DFT results

| Formula | Space group | System | Method | Mean electron effective mass [m_e] |
|---|---|---|---|---|
| AsB2P | R3m | (10-10)-plane biaxial strain: -2.4% | WC | 0.31 |